Simulation summary

* Al5Ga2As2Sb5 (R3m, rhombohedral), neutral antisite arsenic on the gallium sublattice (next to 4 Sb), 42-atom cell, from the pure elements: DFT-LDA (remark: doubtful: it includes the strain energy of another functional's geometry) defect formation energy 1.40 eV
* RhRu2Ta (P4/mmm, tetragonal), neutral antisite ruthenium on the rhodium sublattice, 32-atom cell, from the pure elements: r²SCAN defect formation energy 0.61 eV
* W2TaS4Se2 (Cm, monoclinic), neutral vacancy on the selenium sublattice (next to 1 Ta and 2 W), 27-atom cell, from the pure elements: DFT-LDA (remark: doubtful: it includes the strain energy of another functional's geometry) defect formation energy 3.10 eV
* TiMo3Se8 (P-6m2), neutral Ti interstitial, 36-atom cell, from the pure elements: r²SCAN (remark: doubtful: it includes the strain energy of another functional's geometry) defect formation energy -0.47 eV
* BaScP2O8 (P-3m1), neutral H interstitial, 36-atom cell, from the pure elements: r²SCAN defect formation energy -2.73 eV
* VZrF6 (I4/mmm, tetragonal), neutral vacancy on the vanadium sublattice, 32-atom cell, from the pure elements: GGA-PBEsol (remark: doubtful) defect formation energy 1.98 eV
* ZnHf2C (P21/m, monoclinic), neutral vacancy on the carbon sublattice, 32-atom cell, from the pure elements: MACE-MPA-0 (machine-learned potential) defect formation energy 2.59 eV
* IrPt7 (Fm-3m), neutral Pt vacancy (next to 2 Ir and 10 Pt), 32-atom cell, Ir-rich: r²SCAN defect formation energy 0.82 eV